crystal & symmetry & system & functional & remark & result & observed \\
\hline
interstitial O at the Al-terminated θ-CuAl$_{2}$(001)/N-terminated WC-type TaN(0001) coincidence interface & - & 1 solute per 1.08 nm², 3:15 surface unit cell match, twist angle 15°, TaN strain 0.1% and -3.7% & RPBE & not checked against measurements; an idealized interface, with no sites tried inside the TaN & E$_{seg}$ at the most stable site, relative to a bulk CuAl$_{2}$ interstitial site (negative = bound) -0.77 eV & - \\
wurtzite AlN & P63mc & P on Al's site, net spin 1 μB at charge -1 and 0 μB at charge -2 & HISS & one charge is never the lowest (negative U); such values missed their lab check & vertical optical emission energy, conduction band to defect, charge -1 before capture 0.57 eV; vertical photoionisation energy for electron release from charge state -2 2.58 eV; vertical luminescence energy for valence-band hole capture, initial defect charge -2 4.04 eV; optical ionization energy (vertical) for hole detrapping from charge -1 6.05 eV & - \\
Cl:Si$_{0.5}$Ge$_{0.5}$(100)-(2×1) with both atoms of every dimer singly Cl-terminated & - & C atom (in CH3; bonded to 3 H, and to Ge of the surface) of reacted AlMe2(OiPr) (split into C4H10AlClO (with Cl from the slab, with no bond to the surface) and CH3 (on Ge)), coverage = 0.82/nm2 & r2SCAN+rVV10 & one random arrangement of the alloy; other products may be lower & d(C–H) 1.09 Å; distance from adsorbate C to the bonded surface Ge atom 1.96 Å; vertical position with respect to the top non-H surface atom prior to adsorption -0.1 Å & - \\
β-gallium sesquioxide & - & Sr$_{\mathrm{Ga}}$, charge +2, spin 3/2, on the Ga site with 6 O at a mean 2.00 Å, about Cs symmetry, nucleus: Ga with 4 O at 1.83 to 1.92 Å, 4.67 Å from the atom with the most spin, mean of 2 alike & hybrid DFT (HSE06) & a lower, rearranged state exists; a state with opposed spins is lower; the ground state is unsure; the sign means little, as η is near 1 & C$_{Q}$(⁶⁹Ga) 25.9 MHz; η$_{EFG}$ 0.94 & - \\
amorphous InGaZnO_x (In/Ga/Zn molar ratio 1/1/2) & - & O atom (bonded to 2 In and 2 Zn; 2.97 Å from the defect) at an O vacancy holding one H (charge -1; as H on metal; the missing O was bonded to 1 In, 1 Ga and 2 Zn; nearest metals In at 1.7 Å, Zn at 2.1 Å, Zn at 2.2 Å, Ga at 2.6 Å and Ga at 3.5 Å) & DFT (r2SCAN) & such values missed their lab check; a learned potential made the glass; metals trap two of the electrons, and in HSE06 such forms are almost never as stable as charge +1 & ¹⁷O NMR quadrupolar coupling parameter C_Q 1.94 MHz; quadrupolar asymmetry 0.22 & - \\
Si(OEt)4 adsorbed on hydroxylated bixbyite In2O3(111), with 3.4 bridging OH per nm² & - & coverage 0.56 × 10¹⁴ cm⁻², molecular state & r2SCAN+rVV10 & - & total Bader charge summed over the adsorbate atoms, net of nuclear charge 0.06 e; adsorption-induced vacuum level shift -0.23 eV & - \\
H-terminated Si(100)-(2×1) (one H per dimer atom) & - & etch step H2O2(g) → H2O (near the surface, with no covalent bond to it) + O (on the site's neighbour Si and a further Si), with the surface's Si-Si parted (the first reaction of H2O2 near the Si-Si back bond of (*Si)2(*SiH)SiH; biaxially strained by -2%), 1.14 nm² surface cell & r2SCAN+rVV10 & - & TS bond distance of the O–O bond cleaved in the reaction 1.78 Å; TS imaginary frequency (lower bound) 637 cm^-1 & - \\
gaseous BMe(NMe2) & - & name: (dimethylamido)(methyl)boron & G0W0@ωB97X-D3(BJ)//ωB97X-D3(BJ) & not checked against measurements & IE of occupied level 13, numbered from the top with degenerate levels merged 21.2 eV; IE of occupied level 14, numbered from the top with degenerate levels merged 22.5 eV; IE of occupied level 15, numbered from the top with degenerate levels merged 23.3 eV; IE of occupied level 16, numbered from the top with degenerate levels merged 28.3 eV & - \\
reaction Mo((CH3)3CN)2Cl* + Al(CH3)3Cl* → Mo((CH3)3CN)2(CH3)Cl* + Al(CH3)2Cl* on Mo(110) & - & - & harmonic transition-state theory on rev-vdW-DF2 & this method missed its lab check on barriers; a ligand is bound by another atom than usual; the path may rise further; only an estimate, as no saddle converged; further bonds break past the saddle & lg(k$_{rev}$/s⁻¹) at 300 °C, site-normalised, unit coverages 0.0 & - \\
clean NiSi(010) surface (indexed in Pnma with b as the shortest axis) & - & surface Ni atom (bonded to 4 Si, and to Ti of the adsorbate; 0.1 Å below the adsorbate-free surface's top heavy atom) beside intact adsorbed Ti(OMe)4, coverage = 0.89/nm2 & RPBE ΔSCF on r2SCAN+rVV10 geometries & its lab check passed, but had no case like this; the thin slab distorts; the surface is metastable, as it has a lower form; partly dissociated, with a bond stretched by over 18%; its calibration, in a metal, may not carry over & Ni 2p3/2 core-level binding energy (CLBE, Fermi-level reference, aligned to one measured peak) 853.43 eV & - \\
amorphous indium gallium oxide with an atomic In:Ga ratio of 1:5 & - & Ga atom (bonded to 4 O; 3.47 Å from the defect) at interstitial H (charge -1; as H on metal; nearest metals Ga at 1.6 Å, Ga at 2.9 Å, In at 3.4 Å, In at 3.4 Å and Ga at 3.5 Å) & DFT (r2SCAN) & not checked against measurements; a learned potential made the glass; usually not the lowest form at this charge; without the cell's charged background, about 0.2 eV higher per unit of positive charge; with the core hole its sign may differ & initial-state contribution to the Ga 1s binding energy shift from the average over Ga atoms in the defect-free film -0.17 eV; initial-state Ga 1s core-level shift (CLS) from the same atom's binding energy in the pristine structure 0.03 eV & - \\
Hf segregated to the coincidence interface between Mo(110) and body-centered cubic Ta(110) & - & Γ = 1/0.63 atoms/nm², 9:8 interface supercell, twisted by 19.5°, Ta lattice strained 1.1% and 1.1% & RPBE & the same calculation in r2SCAN missed its lab check; an idealized interface, with no sites tried inside the Ta; an atom of the conductor has entered the other material & change in Griffith work of interfacial separation per solute atom (Rice-Wang, negative if embrittling), solute on the tantalum fracture surface 0.87 eV & - \\
SiO2 on GaN(1-100) & - & O atom (bonded to 1 Si at 1.61 Å and 1 Ga at 1.78 Å with an angle of 140°; 2.9 Å from the defect's centre; 1.2 Å into the amorphous SiO2 from the interface) at an N vacancy (charge +1; 0.6 Å into the GaN from the interface) in a stack & r2SCAN ΔSCF on HSE06 geometries & atoms' shifts narrowly missed their lab check; one small model of the interface; atoms move off their sites & ΔE$_{B}$(O 1s) relative to the same atom in the defect-free system 0.73 eV & - \\
GaN:Mg,Zr (16.7 and 16.7 cat%, respectively), layered hexagonal structure with the layers fixed flat & - & lattice-matched in plane to wurtzite (0001), biaxially strained by -2%, one SQS supercell (Ga$_{32}$Mg$_{8}$Zr$_{8}$N$_{48}$) & DFT (LDA) & not checked against measurements & film energy relative to the wurtzite-type film 443.2 meV per formula unit & - \\
SiC & P63mc & O on C's site at the quadruple Shockley stacking fault (4,4) on (0001), 4H polytype, Zhdanov numbers counted towards the Si face, charge 0 & r2SCAN (VASP) & - & defect relaxation volume away from the fault, in the bulk-like region 2.8 Å³ & - \\
interstitial N at the coincidence interface of NiAl(110) with N-terminated wurtzite AlN(000-1) & - & 1 solute per 0.93 nm², 8:11 surface unit cell match, twist angle 12.4°, AlN strain 3.7% and -2.7% & RPBE & not checked against measurements; an idealized interface, with no sites tried inside the AlN & E$_{seg}$ at the most stable site, relative to a bulk NiAl interstitial site (negative = bound) -2.03 eV & - \\
isolated titanium adatom on the (111) surface of platinum subjected to 3% tensile biaxial strain & - & - & DFT-PBEsol & not checked against measurements & minimum activation energy for surface diffusion by hopping 0.389 eV; E$_{a}$ for exchange with a surface atom 0.852 eV & - \\
atomic I adsorbed on Si-terminated MnP-type RhSi(011) (axes b < a < c) precovered with 4.4 PF3 per nm² & - & surface cell area 1.58 nm² & rev-vdW-DF2 & - & q$_{Bader}$(ads) -0.26 e; change in work function due to adsorption -0.01 eV; highest-frequency harmonic mode of the adsorbate 121 cm^-1 & - \\
clean GaN(10$\bar{1}$0) surface & - & Si atom (bonded to 3 H and N) of intact adsorbed SiH3(NiPr2), coverage = 1.01/nm2 & HSE06 ΔSCF on r2SCAN+rVV10 geometries & not checked against measurements; at best metastable, as a reacted form is lower & shift in Si 2p3/2 binding energy from that of Si bonded to 3 H and N in SiH$_{3}$(NiPr$_{2}$) vapor 0.27 eV & - \\
H diffusion in the Ir bulk & - & - & r2SCAN+rVV10 & the same calculation in r2SCAN missed its lab check & overall diffusion activation energy (migration plus any defect formation) 0.33 eV & - \\
monoclinic hafnium(IV) oxide & #14 & Ta$_{\mathrm{Hf}}$–N$_{\mathrm{i}}$ pair, ground-state configuration in each charge state & DFT (r2SCAN) & the pair may not be bound; the supercell may bias an open shell's anisotropy; not checked against measurements & P$_{min}$ (q = +3, E$_{F}$ at VBM), lowest principal value of the elastic dipole tensor P$_{ij}$ (P > 0 for expansion) -3.3 eV; elastic dipole tensor, middle principal component, q = +3, E$_{F}$ at VBM, positive if the defect expands the lattice 4.7 eV; largest principal value of the elastic dipole tensor in charge state +3 with the Fermi level at the VBM (positive for lattice expansion) 8.8 eV & - \\
Al$_{0.75}$Sc$_{0.25}$N:Hf with compensating cation vacancies, layered hexagonal with the layers fixed flat, cation-site fractions 6.25% Hf and 2.08% vacant & - & lattice-matched in plane to wurtzite (0001), biaxially strained by -1%, one SQS supercell (Al$_{32}$Sc$_{12}$Hf$_{3}$N$_{48}$) & HSE06 on r2SCAN+rVV10 geometries & not checked against measurements & valence band offset (this phase's VBM minus the wurtzite film's, aligned on the anions) 0.65 eV; energy of the lowest unoccupied state measured from the wurtzite film's, with the anions as the common reference -0.29 eV & - \\
reaction W((CH3)3CN)2(N(CH3)2)2* + H* → W((CH3)3CN)2(N(CH3)2)* + HN(CH3)2* on Si-terminated tetragonal WSi2(112) & - & - & r2SCAN+rVV10//rev-vdW-DF2 & this method puts whole depositions too far uphill & ΔE$_{rxn}$ (species adsorbed separately) -0.72 eV & - \\
SiF$_{3}$-N(CH$_{3}$)SiH$_{3}$ cluster model of SiCN at the first transition state of silicon–nitrogen bond scission by HF$_{2}$⁻ in water & - & 3 further explicit waters, etchant at 1 mol/L, associative path; at this point: Si-F forms & B3LYP-D4/C-PCM & - & internuclear distance of the scissile Si–N bond to the leaving group 1.680 Å; imaginary-mode frequency ν$_{i}$ (magnitude) 44 cm^-1; length of the partially formed Si-F bond 2.464 Å; ∠(incoming group···central atom–leaving group) 80 ° & - \\
amorphous Al$_{2}$O$_{3}$ surface at a coverage of 7.2 F atoms per nm² & - & surface Al atom (bonded to 2 F and 2 O, and to F of the adsorbate; 1.0 Å below the adsorbate-free surface's top heavy atom) beside reacted F2 (split into 2 × F (on Al)), coverage = 0.90/nm2 & PBEsol ΔSCF on r2SCAN+rVV10 geometries & its lab check passed, but had no case like this; one small patch, and a learned potential made the glass; the surface is metastable, as it has a lower form; its calibration, in a metal, may not carry over; other products may be lower & Al 2p3/2 BE (vs. E$_{vac}$ of the adsorbate-free surface, one-point calibration to experiment) 81.22 eV & - \\
bond-breaking step CH$_{2}$CCHCHCHCHCC* → CCHCHCHCHCC* + CH$_{2}$* on the Al/Cu-terminated (101) slab of θ-CuAl$_{2}$ & - & - & optB88-vdW//rev-vdW-DF2 & not checked against measurements & ΔE$_{rxn}$ (species adsorbed separately) 0.58 eV & - \\
gallium monophosphide (GaP) & - & Cr$_{\mathrm{Ga}}$, ground-state configuration in each charge state & hybrid DFT (HSE06) & not checked against measurements & (+1/0) thermodynamic transition level above the valence band edge 0.28 eV; pressure coefficient of ε(+1/0) − E$_{V}$ 2 meV/GPa; pressure dependence of the (+1/0) level depth below E$_{C}$, d(E$_{C}$ − E$_{T}$)/dP -22 meV/GPa & GaP (F-43m): defect level above the valence band = 0.5 eV (for Cr, donor (0/+), substitutional on cation site) \\
bilayer of ZrSSe (S-Zr-Se from the bottom) in AbC AcB stacking & - & site letters run upward through the stack, cations lowercase and anions uppercase & HSE06 on r2SCAN+rVV10 geometries & not checked against measurements & VB edge position at Γ relative to E$_{vac}$ on the upper side -6.471 eV; layer-resolved VBM weight (layer 1, numbered bottom to top) 26 %; layer-resolved VBM weight (layer 2, numbered bottom to top) 74 %; M-point conduction-band minimum (CBM) measured from the upper-surface vacuum level -5.060 eV; fraction of the CBM state localized on layer 1 from the bottom 68 %; fraction of the CBM state localized on layer 2 from the bottom 32 % & - \\
amorphous Ga-Zn oxide (Ga:Zn = 5:1) & - & Zn atom (bonded to 4 O and 1 H; to 5 O without the defect; 2.03 Å from the defect) at an O vacancy holding one H (charge +1; as H on metal; the missing O was bonded to 2 Ga and 1 Zn; nearest metals Ga at 1.7 Å, Zn at 2.0 Å, Ga at 2.5 Å, Ga at 2.8 Å and Ga at 3.2 Å) & DFT (r2SCAN) & not checked against measurements; a learned potential made the glass; without the cell's charged background, about 0.2 eV higher per unit of positive charge; with the core hole its sign may differ & initial-state contribution to the Zn 1s binding energy shift from the average over Zn atoms in the defect-free film 0.60 eV; initial-state Zn 1s core-level shift (CLS) from the same atom's binding energy in the pristine structure 0.67 eV & - \\
Co & Fm-3m & S migration by the interstitial mechanism, ferromagnetic, under 1 bar of S2, as if the solution stayed dilute and no compound formed & RPBE + harmonic transition-state theory & not checked against measurements & log₁₀ of the permeability Φ (atoms m⁻¹ s⁻¹) at 100 °C -18.7; log₁₀ of the permeability Φ (atoms m⁻¹ s⁻¹) at 400 °C -2.3; log₁₀ of the permeability Φ (atoms m⁻¹ s⁻¹) at 800 °C 5.4 & - \\
interstitial O near the interface of amorphous HfO2 on amorphous InGaZnO4 & - & 5.9 Å into the amorphous InGaZnO4 from interface 2, bonded to 1 In + 1 O + 1 Zn at charge 0, bonded to 1 Ga + 1 In + 1 Zn at charge -2, Fermi level at the VBM of amorphous InGaZnO4, against O2 molecules & DFT (r2SCAN) & one site in one model; its depth differs with its charge; not checked against measurements & defect formation energy in charge state -1 1.97 eV; defect formation energy in charge state -2 2.65 eV & - \\
substitutional defect As_Se in an unsupported 1T-HfSe$_{2}$ sheet one monolayer thick & - & - & r2SCAN+rVV10 & - & most stable charge state for E$_{F}$ at midgap -1 e & - \\